With r²SCAN, we obtain for Sr2MgZn3In4 in P-4m2 a K_0 of 47 GPa.

Calculations on Pd12ZnBi3 in P4/mmm, No. 123 with r²SCAN yield a K_0 of 148 GPa.

Calculations on Sc6Al2N in Fm-3m with r²SCAN yield a K_0 of 83 GPa.

With r²SCAN, we obtain for Mg2ZnIn in P4/mmm a K_0 of 52 GPa.

With r²SCAN, we obtain for Ba5Pd2Ga in I4/mcm a K_0 of 23 GPa.

Calculations on Ti2Rh6B in Fm-3m, No. 225 with r²SCAN yield a K_0 of 251 GPa.

Calculations on Y5ScAg4 in P4/mmm, No. 123 with r²SCAN yield a K_0 of 65 GPa.

Calculations on Y3InO in Ama2, No. 40 with r²SCAN+rVV10 yield a K_0 of 59 GPa.